DFT results

Compound  Space group  System  Method  Result
BaSrBi  Imm2  -3.6% biaxial strain in the (100) plane, other dimensions held  DFT (PBE)  average nearest-neighbour interatomic distance 3.424 Å; shortest Bi–neighbor distance in the first coordination shell 3.364 Å; longest center-to-vertex distance in the Bi coordination polyhedron 3.741 Å
Ta3NbNi8  P3m1  applied [0001]–[1-100] shear of +3%  r2SCAN meta-GGA  average nearest-neighbour interatomic distance 2.470 Å; shortest Ni–neighbor distance in the first coordination shell 2.349 Å; longest center-to-vertex distance in the Ni coordination polyhedron 2.408 Å
MgScSe2I  I-4m2  applied [001]–[100] shear of +1.5%  DFT (PBEsol)  average nearest-neighbour interatomic distance 2.648 Å; shortest I–neighbor distance in the first coordination shell 3.008 Å; longest center-to-vertex distance in the I coordination polyhedron 3.018 Å
Ge5Si7  P1  in the unit cell of Sn5Si7  DFT (PBEsol)  average nearest-neighbour interatomic distance 2.523 Å; mean bond length between the Ge site and its 4 nearest neighbours 2.570 Å
ZrSn2PtSe8  C2/m  applied [001]–[010] shear of +4.5%  r2SCAN meta-GGA  average nearest-neighbour interatomic distance 2.601 Å; shortest Pt–neighbor distance in the first coordination shell 2.519 Å; longest center-to-vertex distance in the Pt coordination polyhedron 2.561 Å
Ti2Al3  R-3m  in the unit cell of Co2Al3  DFT (PBEsol)  average nearest-neighbour interatomic distance 2.527 Å; mean bond length between the Ti site and its 12 nearest neighbours 2.629 Å
CoRu3Si8  Pmmm  in the unit cell of CoNi3Si8  DFT (PBEsol)  average nearest-neighbour interatomic distance 2.272 Å; mean bond length between the Ru site and its 8 nearest neighbours 2.356 Å
Zn7S5Se2  I-4m2  applied [001]–[100] shear of +1.12%  DFT (PBEsol)  average nearest-neighbour interatomic distance 2.341 Å; shortest Se–neighbor distance in the first coordination shell 2.413 Å; longest center-to-vertex distance in the Se coordination polyhedron 2.423 Å
MnCoNi2  Pmmm  uniaxially strained by -2.4% along [100], zero transverse strain  DFT (PBEsol)  average nearest-neighbour interatomic distance 2.402 Å; shortest Ni–neighbor distance in the first coordination shell 2.402 Å; longest center-to-vertex distance in the Ni coordination polyhedron 2.521 Å
Pd3TeSe5  P3m1  in the unit cell of Pt3TeSe5  PBE+D3(BJ)  average nearest-neighbour interatomic distance 2.565 Å; mean bond length between the Pd site and its 6 nearest neighbours 2.570 Å
Cs2Cd2Cl3I3  P-4m2  in the unit cell of Cs2Pb2Cl3I3  DFT (PBE)  average nearest-neighbour interatomic distance 3.209 Å; mean bond length between the Cd site and its 6 nearest neighbours 3.060 Å
MnCdC2O6  R-3  on the lattice of MnFeC2O6  DFT (PBEsol)  average nearest-neighbour interatomic distance 1.453 Å; mean bond length between the Cd site and its 6 nearest neighbours 2.217 Å
L12 Pd3Pt  Pm-3m  in the unit cell of Pd3Fe  DFT (PBE)  average nearest-neighbour interatomic distance 2.749 Å; mean bond length between the Pt site and its 12 nearest neighbours 2.749 Å
BN  P6_3/mmc  (0001) plane strained biaxially by +1%, remaining dimensions unchanged  rVV10  average nearest-neighbour interatomic distance 1.467 Å; shortest B–neighbor distance in the first coordination shell 1.467 Å; longest center-to-vertex distance in the B coordination polyhedron 1.467 Å
Zn2SSe  P-4m2  (001) plane strained biaxially by +2%, remaining dimensions unchanged  DFT (PBE)  average nearest-neighbour interatomic distance 2.433 Å; shortest S–neighbor distance in the first coordination shell 2.412 Å; longest center-to-vertex distance in the S coordination polyhedron 2.412 Å
NaInS2  R-3m  on the lattice of NaBiS2  DFT (PBEsol)  average nearest-neighbour interatomic distance 2.791 Å; mean bond length between the In site and its 6 nearest neighbours 2.710 Å